DFT results

When the (310) Fe₈Si surface (I4/mmm) is calculated with r2SCAN meta-GGA, the E_vac − E_F is 3.9 eV.
We ran r2SCAN meta-GGA on the (102) CoMoB₂ surface (Pnma) and found that its E_vac − E_F is 3.9 eV.